Calculated properties

[r2SCAN] CrMn2GeN (P-4m2, #115): main component Vzz of the EFG tensor at Cr = -4.82 ×10²¹ V/m², asymmetry parameter of the electric field gradient at Cr = 0.00, absolute value of the nuclear quadrupole coupling constant of chromium = 17.5 MHz, position of the highest-frequency peak in the chromium NQR spectrum = 8.74 MHz, main component Vzz of the EFG tensor at Mn = -7.61 ×10²¹ V/m², asymmetry parameter of the electric field gradient at Mn = 0.33
[r2SCAN] intermetallic BaPt2In2 (I4/mmm, #139): D(EF) with spin-orbit interaction = 0.56 per eV per atom
[r2SCAN] scandium tin sulfide (Sc5SnS4) (I4/m, #87): optical dielectric constant (real part, 633 nm) = 4.2, imaginary part of the dielectric function at 633 nm = 9.7
[r2SCAN+U] thallium strontium uranium bromide (Tl2SrUBr8) (P-1, #2): U magnetic moment = 1.96 Bohr magnetons
[r2SCAN] NaTlGeF6 (P312): theoretical lowest direct bandgap = 5.63 eV, theoretical Eg (with SOC) = 5.33 eV
[r2SCAN] intermetallic Ag4ZnGa (Pmm2, #25): silver 4d density of states at the Fermi energy per eV per silver atom = 0.037, zinc 3d density of states at the Fermi energy per eV per zinc atom = 0.004, gallium 4s density of states at the Fermi energy per eV per gallium atom = 0.074, gallium 4p density of states at the Fermi energy per eV per gallium atom = 0.35
[r2SCAN] sodium protactinium uranium oxide (Na2PaUO6) (P2_1/c, #14): conduction-band effective mass = 5.10 m_e
[r2SCAN+U+rVV10] potassium nickel ruthenium chloride (KNiRuCl6) (P312, #149): absolute value of the nuclear quadrupole coupling constant of nickel = 4.54 MHz, position of the highest-frequency peak in the nickel NQR spectrum = 2.27 MHz, main component Vzz of the EFG tensor at Ru = -19.8 ×10²¹ V/m², asymmetry parameter of the electric field gradient at Ru = 0.27, absolute value of the nuclear quadrupole coupling constant of ruthenium = 220 MHz, position of the highest-frequency peak in the ruthenium NQR spectrum = 65.1 MHz
[r2SCAN] GdPd2Si2 (I4/mmm): optical reflectivity R at 450 nm = 39 %, optical reflectivity R at 550 nm = 52 %, optical reflectivity R at 633 nm = 57 %, optical reflectivity R at 650 nm = 58 %
[r2SCAN + SOC] radium osmium oxide (Ra2OsO6) (Fm-3m, #225): SOC-induced valence-band spin splitting = 0.00 meV, valence-band spin-splitting coefficient α = 0.00 eV Å, spin-orbit-induced spin splitting in the conduction band = 0.00 meV, CB spin-splitting coefficient α = 0.00 eV Å
[r2SCAN] Hf4InC2Se (P-6m2, #187): density of states at the Fermi energy = 0.16 per eV per atom
[r2SCAN] Nb2NiSe4 (C2/m): density of states at the Fermi energy = 0.47 per eV per atom